Simulation summary

Formula & Space group & System & Theory & Remark & Formation enthalpy [eV/atom] \\
\hline
AlIn$_{2}$GaTe$_{4}$ & I422 & - & PET-OMat-S (machine-learned potential) & - & -0.1 \\
GeSb2SeTe3 & R3m & sheet, 1 layer & rev-vdW-DF2 & - & -0.1 \\
MgAg$_{2}$ & Cmcm & - & PBE & doubtful: it includes the strain energy of another functional's geometry & -0.2 \\
Ti3CrFe4S8 & P-3m1 & - & SevenNet-l3i5 (machine-learned potential) & doubtful: it relaxed to a cell whose proportions differ from the given one's by over 8% & -0.7 \\
ordered LaCl$_{1.5}$Br$_{1.5}$ & Pm & - & PBE+D3(BJ) & doubtful: it includes the strain energy of another functional's geometry & -2.5 \\
Ta$_{5}$Nb$_{2}$C$_{7}$ & C2/m & - & PBEsol & - & -0.7 \\
ZrHf$_{2}$Nb$_{2}$N$_{5}$ & Imm2 & - & r²SCAN & doubtful: it includes the strain energy of another functional's geometry & -1.6 \\
SnCa$_{3}$Hf$_{4}$O$_{12}$ & Im$\bar{3}$ & - & PBEsol & - & -3.2 \\
TaV2C3 & Immm & - & PBEsol & doubtful: it includes the strain energy of another functional's geometry & -0.5 \\
thortveitite-type In$_{2}$Ge$_{2}$O$_{7}$ & C2/m & - & MACE-MPA-0 (machine-learned potential) & - & -1.8 \\
W$_{3}$Si$_{2}$Ge$_{4}$ & Fmm2 & - & PBEsol & - & -0.1 \\
RbCd2Hg2As3 & P-4m2 & - & PBEsol+D3(BJ) & doubtful: it includes the strain energy of another functional's geometry & 0.0 \\